MgLu2B6 (space group P6/mmm)
functional: PBEsol
volume per atom: 10.5 Å^3/atom

LaIrPdAs2 (space group P4/nmm), Sr at the La position, substituted fraction x = 1/8
functional: HSE06
density of states within about 0.4 eV of the Fermi energy: 0.329 states/eV per atom

VMo (space group Fd-3m), (311) facet, 11.0 Å thick
functional: r²SCAN
E_vac − E_F: 3.72 eV

Ba2LaFeO6 (space group Fm-3m)
functional: r²SCAN
remark: not the ground state
magnetic moment per atom: 0.30 μB per atom